Computed values

tetragonal Al2BeSiAs4 (space group I-4), (102) facet / DFT (r2SCAN) / surface energy: 0.92 J/m^2
monoclinic Sc5LuTl2Te10 (space group Pm), (30-2) facet / DFT (r2SCAN) / surface energy: 0.27 J/m^2
tetragonal Ru4Zr2ScEr (space group P4/mmm), (110) facet / DFT (r2SCAN) / surface energy: 2.20 J/m^2
tetragonal Ga2ZnO4 (space group P4122), (001) facet / DFT (r2SCAN) / surface energy: 1.47 J/m^2
hexagonal MgBa3Te2S3 (space group P63/m), (20-21) facet / r2SCAN+rVV10 (remark: perhaps lowered by a distortion) / surface energy: 0.48 J/m^2
orthorhombic Zn3AuPt2TiHf2 (space group Cmcm), (001) facet / DFT (PBEsol) / surface energy: 1.53 J/m^2
monoclinic Ir5Al3Mn2Be2Se16 (space group P2/m), (101) facet / DFT (r2SCAN) (remark: may be polar) / surface energy: 0.72 J/m^2
orthorhombic AgTlS (space group Pnma), (210) facet / DFT (r2SCAN) / surface energy: 0.29 J/m^2
rhombohedral S6As4O6 (space group R-3m), (20-25) facet / r2SCAN+rVV10 / surface energy: 0.15 J/m^2
Mg6Pt5H7 (space group C2/m), (11-1) surface / DFT (r2SCAN) / surface energy: 0.76 J/m^2
hexagonal CuPt4La (space group P-6m2), (20-21) facet / DFT (r2SCAN) / surface energy: 1.62 J/m^2
antiperovskite Ba3SnO (space group Pm-3m), (110) surface / r2SCAN+rVV10 / surface energy: 0.65 J/m^2